BaRuO4F (C2/m) by DFT-r2SCAN -> lattice parameter a 10.49 Å, unit-cell edge length b 8.332 Å, cell length c 7.373 Å
ZrNi2Te3 (P21/m) by PBEsol+DMFT -> highest long-lived on-site d-electron moment in the paramagnetic (PM) phase 0.220 μ_B, maximum equal-time d-shell moment 1.012 μ_B, mass enhancement m*/m 1.404
BaSO4 (Pnma), (001) surface, 10.7 Å film by HSE12 -> calculated minimum direct energy gap 7.273 eV
HfTiS2Se2 (C2/m, monoclinic), N on the S site, 1-in-12 replacement by rVV10 -> electronic DOS in a window of about ±0.4 eV centered on the Fermi energy 0.194 states/eV per atom
La4AsTe7 (P-4m2, tetragonal), neutral interstitial H, 24 atoms/cell by DFT-PBEsol -> electronic DOS in a window of about ±0.4 eV centered on the Fermi energy 0.258 states/eV per atom
TaTe4 (P4/mcc, tetragonal), vanadium on the Ta site, 1-in-8 replacement by PBEsol+SOC (remark: doubtful: the moment doesn't fit the electron count, so bands are partly filled on this k-mesh) -> calculated electronic gap between occupied and empty levels 0.000 eV
tetragonal SrHfO3 (I4/mcm), Re substituting for Sr, 1 in 6 by vdW-DF-C09 (remark: doubtful: it includes the strain energy of another functional's geometry) -> substitutional energy 11.1 eV
chalcopyrite CuGaSe2, Au on the Cu site, 1-in-10 replacement by r2SCAN0 -> calculated maximum gap around the Fermi energy 2.143 eV, calculated electronic gap between occupied and empty levels 2.143 eV [expt.: undoped CuGaSe2 (chalcopyrite, I-42d): band gap 1.7 eV]